DFT results

According to DFT-r2SCAN, Zn impurity at the Σ9 (114)[1-10] symmetric tilt grain boundary in body-centered cubic Mo (Mo substitutional site, 1.3 Å off the boundary plane, 1 solute/0.84 nm²) (remark: this method missed its lab check) has a solute binding energy relative to a substitutional site in bulk Mo, negative if bound of -0.30 eV.